| Formula | Symmetry | Case | Functional | Remark | Result | expt. |
|---|---|---|---|---|---|---|
| MgTe3Zn2 | P3m1, no. 156 | (11-20) face, d_slab = 8.7 Å | SCAN | - | electron affinity 3.20 eV | - |
| N4PbSi2 | R3m, no. 160 | - | PET-MAD-S 1.6 (machine-learned potential) | - | volume 10.9 Å³ per atom | - |
| As4BiP2Pd8SbSr4 | I4mm, no. 107 | - | MACE-MPA-0 (machine-learned potential) | - | bulk modulus 69 GPa | - |
| Ag4Au2In5Sn | Cm, no. 8 | - | GGA-PBE | doubtful: it includes the strain energy of another functional's geometry | energy of mixing from Au3Ag4In5 and Sn3Ag4In5 in the Cm structure 28.78 meV/atom | - |
| PdSSe | P2_1/c, no. 14 | (001) face, d_slab = 5.8 Å | GGA-PBEsol | - | mean distance to the nearest neighbour 2.268 Å; distance between the film's outermost nuclei 4.790 Å; shortest distance between two atoms 2.116 Å | - |
| TiNbCN | P4/mmm | - | GGA-PBEsol | - | density of states within about 0.2 eV of the Fermi level 0.374 states/eV per atom; mean Fermi velocity 7.302 10⁵ m/s | - |
| NbO8Ti3 | Cmmm, no. 65 | neutral point defect V_Ti (site 2 of 2), 24 atoms per supercell, pure elements as reference | GGA-PBEsol | - | formation energy 9.41 eV | - |
| hexagonal La2O3 | - | (0001) face, d_slab = 12.1 Å | GGA-PBE | - | electron affinity 1.36 eV | La2O3 (P-3m1): electron affinity = 1.9 eV |
| monoclinic Ag2CO3 | - | (001) face, d_slab = 4.9 Å | r²SCAN | - | surface energy 0.50 J/m² | - |
| Au4Ge3Sc4Sn | P-43m, no. 215 | - | HSE06 | doubtful: it includes the strain energy of another functional's geometry | energy of mixing from ScAuSn and ScAuGe in the F-43m structure 12.09 meV/atom | - |
| O4SnZr | Pmma, no. 51 | - | GGA-PBEsol | - | mean electron effective mass 0.94 electron masses | - |
| 4H-Ag | P63/mmc | (10-10) surface, 5.1 Å film | GGA-PBE | doubtful | density of states within about 0.2 eV of the Fermi level 0.317 states/eV per atom | - |
| AlN | - | (11-20) face, d_slab = 6.3 Å | HSE06@PBE | - | calculated smallest direct gap 4.023 eV | bulk AlN (2H, P63mc): band gap = 6.2 eV (direct) |
| ZrTiO4 | Pc | (010) surface, 4.9 Å film | LDA | - | electron affinity 4.67 eV | - |
| ordered PtSi0.5Ge0.5 | Pmc2_1, no. 26 | - | GGA-PBEsol | doubtful: it includes the strain energy of another functional's geometry | formation energy -0.59 eV per atom | - |
| MnNb | Cmmm, no. 65 | (010) face, d_slab = 6.7 Å | LDA | - | calculated band gap 0.00 eV | - |
| MnP | Pnma, no. 62 | (100) face, d_slab = 5.1 Å | GGA-PBEsol | - | net magnetic moment 1.06 μB per atom | - |
| CrMo2N4Nb | P-6m2, no. 187 | point defect In_Cr, substituted fraction x = 1/4 | PET-OMat-S (machine-learned potential) | - | substitution energy 3.46 eV | - |
| AlGaO3 | R-3, no. 148 | (0001) face, d_slab = 13.3 Å | GGA-PBEsol | - | ionization potential 6.65 eV | - |
| CSi | Cmc2_1, no. 36 | (11-20) biaxial strain, ε_∥ = +2% | PBEsol+D3 | - | calculated widest gap near the Fermi level 1.867 eV; calculated gap between filled and empty levels 1.867 eV | unstrained CSi (2H, P63mc): band gap = 3.3 eV (indirect) |
| Si4TaTi | Amm2, no. 38 | neutral point defect V_Si (site 2 of 4), 30 atoms per supercell, pure elements as reference | GGA-PBE | doubtful: it includes the strain energy of another functional's geometry | formation energy -0.54 eV | - |
| AlSb | - | point defect Si_Sb in a sheet, substituted fraction x = 1/18 | GGA-PBEsol | - | density of states within about 0.4 eV of the Fermi level 0.506 states/eV per atom | - |
| wurtzite CuI | P6_3mc, no. 186 | (10-10) face, d_slab = 10.9 Å | SevenNet-0 (machine-learned potential) | - | surface energy 0.11 J/m² | - |
| ordered In0.5Ga0.5Se | Cm, no. 8 | two-dimensional crystal, 3-layer-thick film | PBE+D3(BJ) | - | calculated band gap 0.93 eV | - |
| MgSnGeO5 | Amm2 | N substituting for O (site 6 of 6), 1 in 30 | GGA-PBE | - | net spin moment of the cell 1 μB; largest spin moment on one atom 0.642 μB | - |
| AlGaIn3P5 | R3m, no. 160 | (11-20) face, d_slab = 6.1 Å | SevenNet-0 (machine-learned potential) | - | surface energy 0.57 J/m² | - |
| AgGaSeTe | P3m1, no. 156 | - | PET-OMAD-S (machine-learned potential) | - | bulk modulus 66 GPa | - |
| NaLiS2 | C2/m | (010) surface, 11.4 Å film | GGA-PBEsol | - | mean distance to the nearest neighbour 2.386 Å; distance between the film's outermost nuclei 9.313 Å; shortest distance between two atoms 2.120 Å | - |
| CaCo2P2 | I4/mmm | (100) surface, 5.7 Å film | LDA | - | work function 4.21 eV | - |
| GeTe | - | (11-20)-oriented film, approx. thickness 13 Å, Pb instead of the outermost Ge | rev-vdW-DF2 | - | ionization potential 4.34 eV | - |
| ScSn3 | P63/mmc | (0001) surface, 8.4 Å film | r²SCAN | - | mean distance to the nearest neighbour 3.058 Å; distance between the film's outermost nuclei 5.686 Å; shortest distance between two atoms 2.966 Å | - |
| ordered Si0.5Ge0.25Sn0.25 | R3m, no. 160 | (11-20) face, film thickness: 8.2 Å, termination: H | revPBE | - | electron affinity 3.25 eV | - |